Computed values

MoW2, (101)-oriented slab, t_film ≈ 12 Å, surface ∥ parent {310}_cubic by hybrid DFT (HSE06) -> theoretical band gap 0.00 eV
monoclinic ClNaO2 (space group C2/c), (110) surface plane, film 12.9 angstroms in thickness by HISS -> theoretical band gap 5.32 eV
orthorhombic Ag2Nb3 (space group Fmmm) by BEEF-vdW -> theoretical band gap 0.00 eV
TiZn3, (0001) film, about 8 Å thick by HISS -> theoretical band gap 0.00 eV
tetragonal Co4Ge6Zr (space group I-42m), (100) surface plane, film 9.2 angstroms in thickness by hybrid DFT (HSE06) -> theoretical band gap 0.00 eV
hexagonal CLa3Sb (space group P63/mmc), (10-10) surface plane, film 12.1 angstroms in thickness by r2SCAN+SOC -> theoretical band gap 0.00 eV
Pd3TeS2 (space group R32) by hybrid DFT (HSE06) -> theoretical band gap 0.00 eV
monoclinic O3SrZr (space group C2/c) by optB86b-vdW -> theoretical band gap 4.20 eV
Ga2NY4, (001)-oriented slab, thickness t ≈ 15 Å (ordered-cell indices), Sc substitution at the outermost Y sites by hybrid DFT (HSE06) -> theoretical band gap 0.00 eV
tetragonal NiRh8 (space group I4/mmm), (110) surface plane, film 16.9 angstroms in thickness by DFT (r2SCAN) -> theoretical band gap 0.00 eV
triclinic ordered ZrS0.5Se1.5 (space group P-1) by HSE06+D3(BJ) -> theoretical band gap 0.93 eV
tetragonal GeScSe (space group P4/nmm), (100) surface plane, film 5.5 angstroms in thickness by r2SCAN+rVV10 -> theoretical band gap 0.00 eV